## LaYO2F2 [P4mm]
DFT (PBEsol) results
average ε∞: 3.572
isotropically averaged refractive index n(λ → ∞): 1.890
Δn (ne − no): -0.122

## ordered Rb0.25K0.75BrF [Amm2, orthorhombic]
r2SCAN meta-GGA results
average ε∞: 2.679
isotropically averaged refractive index n(λ → ∞): 1.637